DFT results

PET-OMat-S (machine-learned potential) run on CaBiO2I [I4mm], In incorporated on the Ca sublattice, 1/5 substitution finished: substitution energy = 4.2 eV
MACE-MPA-0 (machine-learned potential) run on HfNi2Si2 [I4/mmm], Ge incorporated on the Ni sublattice, 1/10 substitution finished: substitution energy = 2.3 eV
HSE06 run on Ca3SiO [Pm-3m], P substituting for Si, 1 in 7 (remark: doubtful: it includes the strain energy of another functional's geometry) finished: substitution energy = -0.6 eV
optB88-vdW run on CdHg2Zn3S6 [P3m1], In substituting for Zn (site 1 of 3), 1 in 12 (remark: doubtful: it includes the strain energy of another functional's geometry) finished: substitution energy = 0.9 eV
GGA-PBEsol run on CuAu-ordered CuInS2, Ir incorporated on the In sublattice, 1/8 substitution (remark: doubtful) finished: substitution energy = 2.5 eV
HSE06 run on Rb2Ag4S3 [C2/m], I incorporated on the S sublattice (site 3 of 3), 1/12 substitution (remark: doubtful: it includes the strain energy of another functional's geometry) finished: substitution energy = 0.7 eV
HSE06 run on Ca2ScRh7P3 [I-4m2], Y incorporated on the Ca sublattice, 1/4 substitution finished: substitution energy = -1.3 eV
revTPSS run on Ag2Ga2Se3Te [C2], Sn substituting for Ga, 1 in 8 (remark: doubtful: it includes the strain energy of another functional's geometry) finished: substitution energy = 1.1 eV
PET-MAD-S 1.6+D3(BJ) (machine-learned potential) run on AuCuIn2Te4 [I-4], Pt incorporated on the Au sublattice, 1/5 substitution finished: substitution energy = 0.3 eV
r²SCAN+D3(BJ) run on Sn2Ge2SSe7 [Pm], Ga substituting for Ge (next to 2 S and 4 Se), 1 in 4 (remark: doubtful: it relaxed to a cell whose proportions differ from the given one's by over 8%) finished: substitution energy = -0.3 eV
r²SCAN+D3(BJ)-ATM+SOC run on KNaCd2Sb2 [P-3m1], Ba incorporated on the K sublattice, 1/4 substitution (remark: doubtful: it includes the strain energy of another functional's geometry) finished: substitution energy = -1.0 eV
GGA-PBEsol run on Cd2Hg3Zn3Te8 [P-4], Sb incorporated on the Zn sublattice (site 2 of 2), 1/6 substitution (remark: doubtful) finished: substitution energy = 2.0 eV
GGA-PBEsol run on Sr2RuPt3Ge4 [P-4m2], Au substituting for Pt (4-fold site), 1 in 9 (remark: doubtful: it relaxed to a cell whose proportions differ from the given one's by over 8%) finished: substitution energy = 1.1 eV
GGA-PBEsol run on LaNb2Fe9 [C2/m], Hf substituting for Nb, 1 in 6 finished: substitution energy = -0.6 eV
HSE06 run on Ca2MgCu3Sn4 [C222], Ni incorporated on the Cu sublattice (8-fold site), 1/9 substitution finished: substitution energy = 0.1 eV
vdW-DF3-opt1 run on hexagonal GaTe [P6_3/mmc], Na incorporated on the Te sublattice, 1/16 substitution (remark: doubtful: it includes the strain energy of another functional's geometry) finished: substitution energy = 1.2 eV
MACE-MPA-0 (machine-learned potential) run on Sn2Si9C [P3m1], Ga incorporated on the Si sublattice (site 6 of 9), 1/27 substitution finished: substitution energy = 0.3 eV
WC run on BiTaO4 [Pnc2], Sn incorporated on the Bi sublattice, 1/4 substitution (remark: doubtful: it includes the strain energy of another functional's geometry) finished: substitution energy = 0.4 eV
N12 run on Ca3Ga5 [P2_1/m], Zn incorporated on the Ga sublattice (site 1 of 3), 1/20 substitution (remark: doubtful: it includes the strain energy of another functional's geometry) finished: substitution energy = 0.5 eV
GGA-PBEsol run on In5Al3As2Sb6 [Pm], Te incorporated on the Sb sublattice (site 1 of 6), 1/12 substitution (remark: doubtful) finished: substitution energy = 0.0 eV
PET-OMat-S (machine-learned potential) run on In5Al2Sb7 [Cm], Cd incorporated on the In sublattice (site 1 of 5), 1/15 substitution finished: substitution energy = 0.4 eV
HSE06 run on Ca3Mg2Al7 [C2/m], Ga incorporated on the Al sublattice (6-fold site), 1/21 substitution finished: substitution energy = -0.1 eV
GGA-PBEsol run on BaCu2O2 [I4_1/amd], Hf incorporated on the Cu sublattice, 1/12 substitution finished: substitution energy = 0.0 eV
HSE06 run on BiSb3Se6 [P2_1/m], S incorporated on the Se sublattice (site 4 of 6), 1/24 substitution (remark: doubtful: it includes the strain energy of another functional's geometry) finished: substitution energy = 0.0 eV
GGA-PBEsol run on PdNi4AlP [P4/mmm], Ge incorporated on the Al sublattice, 1/4 substitution finished: substitution energy = 1.0 eV
HSE06 run on Ba2CaS3 [P-3m1], Na incorporated on the Ba sublattice, 1/8 substitution (remark: doubtful: it includes the strain energy of another functional's geometry) finished: substitution energy = 4.4 eV
r²SCAN run on MgAgZn2 [I4/mmm], Au incorporated on the Zn sublattice, 1/16 substitution finished: substitution energy = -0.9 eV
AM05 run on Li2PtO3 [C2/m], Pb incorporated on the Li sublattice (site 1 of 3), 1/12 substitution (remark: doubtful: it includes the strain energy of another functional's geometry) finished: substitution energy = 4.2 eV
HSE06 run on Ag4Hg3Sn2Se9 [P1], In substituting for Hg (site 1 of 3), 1 in 6 (remark: doubtful: it includes the strain energy of another functional's geometry) finished: substitution energy = -1.1 eV
SevenNet-0 (machine-learned potential) run on Ru2O5 [C2/c], S incorporated on the O sublattice (site 2 of 3), 1/20 substitution finished: substitution energy = 1.4 eV
PET-OMat-S (machine-learned potential) run on In4Ga3P7 [R3m], As incorporated on the P sublattice (site 7 of 7), 1/21 substitution finished: substitution energy = 0.1 eV
MACE-MPA-0+D3(BJ) (machine-learned potential) run on In6Te2Se3S [P3m1], Sn incorporated on the In sublattice (site 6 of 6), 1/18 substitution finished: substitution energy = 0.1 eV